## WSTe (space group R3m), R3m order with 40% unlike pairs
MACE-MPA-0+D3(BJ) (machine-learned potential) results
average volume per atom: 21.2 A^3/atom